Computed values

formula & space group & functional & result \\
\hline
Ba$_3$Pt & #65 & r2SCAN & average volume per atom 51.9 A^3/atom \\
Rb2CuTaTe4 & Fddd, #70 & r2SCAN+rVV10 & ρ$_{calc}$ 5.33 g/cm3; E$_{compound}$ − E$_{competing}$ phases 7 meV/atom; cohesive energy 3.76 eV atom⁻¹ \\